DFT results

Calculations on V_Ge^{×} (site 3 of 3) in triclinic SrGe2O5 in P-1, #2 (supercell size: 48 atoms, reference: pure elements) with r2SCAN+rVV10 yield a formation enthalpy of 9.28 eV. Calculations on the (110) tetragonal NiTaTi2 surface in P4/mmm, #123 (8.4 Å thin film) with hybrid DFT (HSE06) (remark: doubtful: it includes the strain energy of another functional's geometry) yield a surface energy per unit area of 2.18 J/m^2. With DFT (LDA), we obtain for H_O (6-fold site) in orthorhombic TiNaCsO3 in Cmcm, #63 (on 1 of 18 sublattice sites) (remark: doubtful: it includes the strain energy of another functional's geometry) an energy of substitution of 5.77 eV. With DFT (r2SCAN), we obtain for the (101) surface of Ba3Y2O6 in I4/mmm (12.8 Å film) an average nearest-neighbor distance of 2.279 angstrom, an extent of the slab's atomic coordinates along the surface normal of 12.16 angstrom and a shortest interatomic distance of 2.102 angstrom. Calculations on monoclinic CuCd3Ti8 in C2/m, #12 with PET-MAD-S 1.6 (machine-learned potential) yield a Hill-averaged shear modulus G_H of 43.47 GPa, an E_Hill of 114.0 GPa, a Γ-point frequency of the computational cell's topmost phonon branch of 278.4 cm-1, a polycrystalline Poisson's ratio ν (Hill average) of 0.311, a polycrystalline longitudinal sound velocity of 5.047 km/s and an isotropic aggregate V_S of 2.641 km/s. Calculations on the (100) surface of TiW3N4 in Imm2 (7.1 Å film) with r2SCAN+D3(BJ) yield a surface energy per unit area of 3.05 J/m^2. With hybrid DFT (HSE06), we obtain for BaSr2Mg3O6 in C2 a K_0 of 90 GPa. With BEEF-vdW, we obtain for the (110) monoclinic NbTaTi3 surface in C2/m, #12 (12.8 Å thin film) a density of states within about 0.2 eV of the Fermi energy of 1.593 states/eV per atom. With DFT (r2SCAN), we obtain for monoclinic RhIrSr6C6P4N2 in Pm, #6 an elastic Debye temperature θ_D of 248.3 K. Calculations on monoclinic ordered Hg0.25Zn0.75Te in Cm, #8 with hybrid DFT (HSE06) yield a computed band gap of 1.41 eV. With r2SCAN+rVV10, we obtain for monoclinic Cr2NbS6 in C2/m, #12 a density of states within about 0.4 eV of the Fermi energy of 0.401 states/eV per atom, a spin polarization P close to the Fermi level of 64.57 % and a largest local spin magnetic moment μ_spin of 2.816 μ_B. Calculations on V_Na^{×} in rhombohedral Ag3Na2KP2 in R-3m, #166 (supercell size: 32 atoms, reference: pure elements) with DFT (PBEsol) yield a formation enthalpy of 1.73 eV. With DFT (r2SCAN), we obtain for the (110) orthorhombic InSc2YN4 surface in Imma, #74 (6.9 Å thin film) a surface energy per unit area of 1.13 J/m^2. Calculations on HfGeO4 in P4/nbm with SevenNet-0 (machine-learned potential) yield a stiffness matrix element C44 of 42.98 GPa, a polycrystalline Poisson's ratio ν (Hill average) of 0.365, a polycrystalline longitudinal sound velocity of 6.282 km/s, an isotropic aggregate V_S of 2.895 km/s and an elastic Debye temperature θ_D of 444.5 K. When bulk Mn3Si (Fm-3m) is measured, the band gap is 0 eV (metallic, no gap). Calculations on the (100) orthorhombic Mn3Si surface in Pmmn, #59 (6.1 Å thin film) with PBEsol+DMFT yield a computed band gap of 0.00 eV. Calculations on rhombohedral Cu2YMg2Ge2 in R-3m, #166 with TM yield a density of states within about 0.4 eV of the Fermi energy of 0.212 states/eV per atom.